## Ca2MnTaO6 (P21/m)
r2SCAN+U results
calcium phonon band centre: 212 cm^-1
manganese phonon band centre: 265 cm^-1
tantalum phonon band centre: 183 cm^-1
oxygen phonon band centre: 419 cm^-1

## trigonal CsNO<sub>3</sub>
r2SCAN results
cesium phonon band centre: 58 cm^-1
nitrogen phonon band centre: 931 cm^-1
oxygen phonon band centre: 444 cm^-1

## KSrPS<sub>4</sub> (Pnma, No. 62)
r2SCAN+rVV10 results
potassium phonon band centre: 91 cm^-1
strontium phonon band centre: 107 cm^-1
phosphorus phonon band centre: 415 cm^-1
sulfur phonon band centre: 230 cm^-1

## InSnSe (P-3m1, No. 164)
r2SCAN+rVV10 results
indium phonon band centre: 108 cm^-1
tin phonon band centre: 130 cm^-1
selenium phonon band centre: 126 cm^-1

## BaZn<sub>2</sub>P<sub>2</sub> (I4/mmm, No. 139)
r2SCAN results
barium phonon band centre: 70 cm^-1
zinc phonon band centre: 133 cm^-1
phosphorus phonon band centre: 241 cm^-1

## Ru<sub>2</sub>Sb<sub>3</sub>P (Pm, No. 6)
r2SCAN results
ruthenium phonon band centre: 190 cm^-1
antimony phonon band centre: 153 cm^-1
phosphorus phonon band centre: 293 cm^-1

## Mn<sub>2</sub>CoAl (F-43m, No. 216)
r2SCAN results
mean phonon frequency: 238 cm^-1
first-moment Debye temperature: 457 K
widest gap in the phonon density of states: 36 cm^-1
phonon zero-point energy E<sub>ZP</sub>: 44.3 meV per atom
specific heat at constant volume at 298 K: 0.453 J/g·K

## SrNi12B6 (R-3m)
r2SCAN results
strontium phonon band centre: 128 cm^-1
nickel phonon band centre: 223 cm^-1
boron phonon band centre: 496 cm^-1

## Ca<sub>2</sub>Pt<sub>3</sub>O<sub>8</sub> (R-3m, No. 166)
r2SCAN results
calcium phonon band centre: 233 cm^-1
platinum phonon band centre: 200 cm^-1
oxygen phonon band centre: 488 cm^-1

## ScRh3C (Pm-3m)
r2SCAN results
scandium phonon band centre: 187 cm^-1
rhodium phonon band centre: 141 cm^-1
carbon phonon band centre: 520 cm^-1

## LaAsO<sub>3</sub> (P2<sub>1</sub>/m, No. 11)
r2SCAN results
lanthanum phonon band centre: 119 cm^-1
arsenic phonon band centre: 258 cm^-1
oxygen phonon band centre: 399 cm^-1

## half-Heusler TmPtSb
r2SCAN results
thulium phonon band centre: 121 cm^-1
platinum phonon band centre: 97 cm^-1
antimony phonon band centre: 138 cm^-1

## CsXeF<sub>7</sub> (P2<sub>1</sub>3, No. 198)
r2SCAN results
cesium phonon band centre: 52 cm^-1
xenon phonon band centre: 224 cm^-1
fluorine phonon band centre: 268 cm^-1

## LaInO3 (P63cm)
r2SCAN results
lanthanum phonon band centre: 142 cm^-1
indium phonon band centre: 167 cm^-1
oxygen phonon band centre: 376 cm^-1

## ZnAl<sub>2</sub>S<sub>4</sub> (I-4, No. 82)
r2SCAN results
zinc phonon band centre: 145 cm^-1
aluminum phonon band centre: 334 cm^-1
sulfur phonon band centre: 266 cm^-1

## L10 CoNi
r2SCAN results
cobalt phonon band centre: 211 cm^-1
nickel phonon band centre: 211 cm^-1